First-principles data

PBEsol predicts that cubic SrSnO3 (Pm-3m) has an electron band mass of 0.20 m_e.
PBE predicts that AgCu2Sn (P4/mmm) has a compression modulus of 97 GPa.